## Si(110), with one H on each top Si atom versus amorphous SiO2 with 4.1 OH per nm², initial uptake of GeCl4 with no inhibitor, precursor at 10 Pa
transition-state theory on HSE06-D3(BJ)//r2SCAN+rVV10 (no better than guessing on published processes) results
remark: r2SCAN+rVV10 missed its lab check on sticking probabilities; first steps on ideal surfaces, not a film's selectivity; one patch of a glass that a learned potential made; the limits are for a further step that takes 1 s or no time; the reference surface relaxed to a lower form; the slab has a lower form; this approach missed its lab check on selectivity; uptake on SiO2 may be too high
lower limit of log10 of the uptake rate on hydrogen-terminated silicon (110) over that on SiO2 at 400 °C: -11.1
lower limit of log10 of the uptake rate on hydrogen-terminated silicon (110) over that on SiO2 at 500 °C: -9.6
lower limit of log10 of the uptake rate on hydrogen-terminated silicon (110) over that on SiO2 at 600 °C: -8.4
upper-bound log10 uptake-rate ratio, Si(110)-H to SiO2, at 400 °C: -6.7
upper-bound log10 uptake-rate ratio, Si(110)-H to SiO2, at 500 °C: -5.7
upper-bound log10 uptake-rate ratio, Si(110)-H to SiO2, at 600 °C: -5.0